With DFT-r2SCAN, we obtain for tetragonal calcium iron iridium phosphide CaFeIrP2 [No. 119] a ΔH_f of -0.81 eV per atom.